Calculated properties

## SnBeBaO4 (Cm, No. 8)
GGA-PBEsol results
energy of formation: -2.28 eV/atom